At the AM05 level, TiMnIrSn (space group F4̄3m) (remark: doubtful: the gap is so narrow that the bands may be crossed or inverted) shows a computed band-gap energy of 0.14 eV.
According to HSE06, CaFeIrGe₂ (space group I4̄m2) (biaxially strained by +1.5% in the (100) plane, cell otherwise fixed) has a magnetic moment of 0.65 Bohr magnetons per atom.
At the MS-B86bl level, Sc3PtCu2Al3 (space group P-62m) shows a formation enthalpy of -0.70 eV atom⁻¹.
At the MACE-MPA-0 (machine-learned potential) level, beta-Mo₂N (+1.6% uniaxial strain parallel to [110]) shows a strain energy Es of 2.105 meV per atom and an axial stress under uniaxial loading (tensile positive) of 3.433 GPa.